First-principles data

3C-SiC (F-43m); PW91 (remark: doubtful: the result may have an error that comes from the set-up or the analysis); mean electron mass 0.30 electron masses [expt.: electron mass = 0.31 m_e (zincblende)]